Computed values

When a Ga atom (bonded to 4 O at 1.81 to 1.90 Å) (the higher in coupling of 2 such) in amorphous InGaZnO4 of low density (4.75 g/cm³) (defect-free, quenched sample 6) is calculated with r²SCAN (remark: such values missed their lab check; a learned potential made the glass), the ⁷¹Ga NMR quadrupolar coupling parameter C_Q is 18.4 MHz and the η_Q is 0.28. When the gas-phase silylation Al(CH3CH(CH3)O)(CH3)2 + SiH4 → Al(CH3CH(CH3)O)(SiH3)(CH3) + CH4 is calculated with transition-state theory with Eckart tunneling on ωB97M-V//ωB97X-D3(BJ) (remark: not checked against measurements), the log10 of the high-pressure-limit rate constant (cm³ molecule⁻¹ s⁻¹) at 100 °C is -35.3, the log10 of the high-pressure-limit rate constant (cm³ molecule⁻¹ s⁻¹) at 200 °C is -30.9, the log10 of the high-pressure-limit rate constant (cm³ molecule⁻¹ s⁻¹) at 300 °C is -27.9 and the log10 of the high-pressure-limit rate constant (cm³ molecule⁻¹ s⁻¹) at 400 °C is -25.7. When D513 Cu2Al3(11-20) with 16.2 O atoms per nm², deposited at random and annealed (mean of 2 samples, 142 Å² surface cell) is calculated with r²SCAN (remark: not checked against measurements; a wider cell would probably scatter more), the k∥-conserving fraction of electron reflection is 0.46 and the proportion of electrons scattered into another band on reflection is 0.30. When the Mg–vacancy complex (Mg_{Hf}–V_{O}) in m-HfO2 (charge -1, spin 1/2, on the O site with 3 Hf at a mean 2.08 Å, about C1 symmetry, nucleus: Hf with 6 O at 2.03 to 2.23 Å, with the most spin) is calculated with PBEsol on HSE06 geometries, the spin density integrated over the atom's Voronoi cell is 0.319 electrons. When Cd substituting for Zn at the (111) coherent twin boundary in cubic ZnSe in F-43m (rotation-type twin, total supercell charge 0) is calculated with r²SCAN (remark: not checked against measurements), the ΔE_seg (site adjacent to the fault plane, nearest position, negative = segregation favored) is -0.014 eV and the Δγ per 1% of sites (dilute random solution estimate) is -0.1 mJ/m². When the polar Pca2₁ phase of ZrO2 with 12.5 cat.% Ta and N on 6.25% of anion sites (fully relaxed at zero stress, one Zr28Ta4O60N4 special quasirandom structure, uniform switching path that exchanges the polar and spacer layers) is calculated with r²SCAN+rVV10 (remark: not checked against measurements), the energy offset of the reversed-polarization state from the starting state, without dopant migration is 31.8 meV per formula unit and the P_s along c (ΔP/2) is 55.4 μC/cm². When loss of iodine to the surface, cyclo[C(CH2CH3)(SiI)CHCHCHCH]* → cyclo[C(CH2CH3)(Si)CHCHCHCH]* + I*, on Ni-terminated δ-Ni2Si(100) (axes b < a < c) is calculated with rev-vdW-DF2, the d_TS(Si-I), breaking bond is 2.82 angstrom, the absolute value of the transition-state imaginary frequency, frozen slab is 25 cm-1, the q_ads(TS), net Bader charge is 0.02 e and the zero-point energy correction to the forward activation energy is 0.02 eV. When a gallium–nitrogen divacancy (V_{Ga}–V_{N}) in wurtzite GaN in P63mc (charge 0, atom: N with 3 Ga at 1.85 to 1.86 Å, 2.1 Å from the defect) is calculated with PBEsol ΔSCF on r²SCAN geometries (remark: such values missed their lab check), the N 1s BE shift vs. pristine crystal is -1.50 eV. When the reaction cyclo[CCCHCHCHCH]* → cyclo[CCCCHCHCH]* + H* on Al-terminated Al3Ti(110) is calculated with rev-vdW-DF2, the d_TS(C-H), breaking bond is 1.50 angstrom, the absolute value of the transition-state imaginary frequency, frozen slab is 918 cm-1, the q_ads(TS), net Bader charge is -2.88 e and the zero-point energy correction to the forward activation energy is -0.22 eV. We ran LDA on rescaled PBEsol geometries on the A-type step on the (111) surface of NiSi2 (fluorite structure, unreconstructed, full Si-Ni-Si trilayer termination, single-layer step on vicinal (113), terrace width 5.5 Å, second most stable edge in PBEsol at midpoint chemical potentials, lowest-coordinated edge atom 5-fold Si, 1 excess Si per period relative to bulk and terraces) (remark: such dipoles came out smaller than the few measured ones) and found that its step dipole per period along the edge (positive values lower the work function) is -0.113 D. We ran ωB97X-D3(BJ) on the gas-phase ligand exchange Hf(N(CH3)2)4 + AlH3 → HfH(N(CH3)2)3 + AlH2(N(CH3)2) and found that its Hf–N bond distance (reacting bond, first reactant) is 2.05 angstrom, its Mayer bond index for the Hf-N bond that reacts in the first reactant is 1.04, its net charge on the Hf atom in reactant 1 by Hirshfeld partitioning is 0.70 e, its Al–H bond length (reacting bond, second reactant) is 1.59 angstrom, its Mayer's bond order for the reacting aluminum-hydrogen bond in the second-listed reactant is 0.95 and its net atomic charge of Al in the second reactant from Hirshfeld analysis is 0.49 e. We ran r²SCAN+rVV10 on rescaled r²SCAN geometries on the V_Al–N complex in tetragonal Ru2Al3 in I4/mmm (lowest in energy of the symmetry-distinct Al sites, N coordination: 1 Al + 4 Ru) (remark: not checked against measurements) and found that its ZPE-uncorrected E_bind(N_i–vacancy) with attraction taken as positive is 0.72 eV and its N–vacancy binding energy (relative to interstitial N, positive for attraction, with r2SCAN ZPE correction) is 0.74 eV. When a Zn atom (bonded to 4 O at 1.89 to 1.98 Å) in amorphous mixed oxide of indium, gallium and zinc in the atomic proportions 10:1:1 (pristine structure from quench run 3) is calculated with r²SCAN with semicore states (remark: such values missed their lab check; a learned potential made the glass), the C_Q(⁶⁷Zn) is -15.3 MHz. When Ge-doped GaN (P63mc, 6.25% of N sites substituted, 2.7×10²¹ cm⁻³) (periodically doped with neutral impurities, r2SCAN cell parameters from before doping, excluding SOC) is calculated with r²SCAN (remark: not checked against measurements; the valence band edge is ill-defined), the calculated mean energy of the third-lowest minority-spin impurity band in the gap (above the valence band edge) is 1.65 eV, the calculated bottom of the third-lowest minority-spin impurity band in the gap (above the valence band edge) is 0.88 eV, the calculated top of the third-lowest minority-spin impurity band in the gap (above the valence band edge) is 2.24 eV, the filling of the third-lowest minority-spin impurity band in the gap is 39 %, the share on Ge of the third-lowest minority-spin impurity band in the gap is 33 % and the share on Ge's neighbors of the third-lowest minority-spin impurity band in the gap is 30 %. We ran transition-state theory on optB88-vdW//r²SCAN+rVV10 on the reaction Ru(EtCp)2 → C14H17Ru* + H* (by C-H scission; Ru(EtCp)2 = bis(ethylcyclopentadienyl)ruthenium) at a full inhibitor layer of benzotriazole (bound by benzotriazole → C6H5N3*; 1.9 per nm²) on Ru (0001), bare (1.57 nm² supercell, gas pressure 10 Pa) (remark: not checked against measurements; with estimated vibrations) and found that its Arrhenius activation energy of the reaction from the adsorbed state at 250 °C is 0.38 eV, its log10 k_fwd (k_fwd in s⁻¹, adsorbed reactant) at 250 °C is 9.1, its log10 of the rate constant of the reverse reaction in s⁻¹ at 250 °C is 9.4 and its decadic logarithm of the reaction probability per incident molecule at 250 °C is 0.0. When the gas-phase reaction SeCl(OSiMe3) → SeCl + OSiMe3 is calculated with a collision-limit estimate on CCSD(T)//PBE0-D3(BJ) (remark: not checked against measurements), the log10 of an upper bound on the high-pressure rate constant in s⁻¹ at 200 °C is -12.7, the log10 of an upper bound on the high-pressure rate constant in s⁻¹ at 300 °C is -7.3 and the log10 of an upper bound on the high-pressure rate constant in s⁻¹ at 400 °C is -3.4. When gaseous ZnCl(iPr-amd)⁺ (doublet, cation of: chloro(N,N'-diisopropylacetamidinato)zinc) is calculated with ωB97X-D3(BJ), the ZPVE is 6.691 eV. We ran rev-vdW-DF2//r²SCAN+rVV10 on the etch step (*O)3SiH + HCl(g) → (*O)3SiCl + H2(g) (HCl replacing H) on α-cristobalite SiO2(101) with 4.9 single silanols per nm² (1.63 nm² cell) (remark: not checked against measurements) and found that its ΔE_ads prior to reaction (< 0 when bound) is -0.47 eV, its overall reaction energy (isolated reactants to isolated products) is -0.87 eV, its energy of the adsorbed products relative to the separated reactants is -0.94 eV and its desorption energy of the gas-phase product is 0.07 eV. We ran optB88-vdW//rev-vdW-DF2 on the reaction cyclo[CCCH2CH2CCHCH2CH2]* → cyclo[CCCH2CH2CHCCH2CH]* + H* on Ir(211) (remark: not checked against measurements) and found that its Δ_rE for separately adsorbed species is -0.19 eV. We ran ωB97M-V//PBE0-D3(BJ) on the gas-phase reaction AlH2(MeCp) → AlH + MeCpH (MeCpH: 1-methylcyclopentadiene) (remark: this method missed its lab check on main-group barriers; a bond opens before this saddle, over an unknown barrier) and found that its activation enthalpy at 298 K (one step) is 219.9 kJ/mol. When the third transition state in the aqueous cleavage of the Si-O bond of Si(OH)F2-OSiH3 (a cluster model of SiO2) by NH3 (3 further explicit waters, etchant at 1 mol/L, associative path; at this point: 3 H transfers) is calculated with ωB97M-V/SMD//B3LYP-D4, the Si–O(leaving group) Wiberg bond index is 0.49, the q_IAO(central Si) is 1.89 e and the IAO charge q(O) of the leaving atom is -0.99 e. When an As-on-Al substitution (As_{Al}) in zinc-blende AlSb is calculated with r²SCAN+rVV10 with HSE06 band edges (remark: spin-orbit coupling matters here, and is left out; a charge may not be stable), the (+/2+) charge transition level above the VBM is 0.22 eV and the (+/2+) charge transition level below the CBM is 1.54 eV. We ran HSE06//r²SCAN+rVV10 on the reaction NH2(surface) + HCl(g) → Cl(surface) + NH3(g) on (0001) surface of AlN, three quarters of its topmost aluminum atoms capped by NH2 and the remainder by NH3, after exchanging 3.0 NH2 per square nanometer for chlorine (surface area of 1.00 nm² per cell) (remark: not checked against measurements; the polar slab has an unscreened field) and found that its mean reaction energy between zero coverage and this coverage is -1.00 eV and its ΔE_r averaged over the coverage interval starting at 1.0 nm⁻² and ending at this coverage is -0.94 eV. We ran optB86b-vdW on r²SCAN geometries on Li diffusing interstitially in hexagonal WC in P-6m2 (remark: not checked against measurements) and found that its in-plane migration barrier, (001) plane is 5.06 eV, its upper bound on the migration barrier for three-dimensional diffusion is 5.56 eV and its dissolution energy of Li at the rate-limiting saddle point (reference: bulk lithium) is 7.61 eV.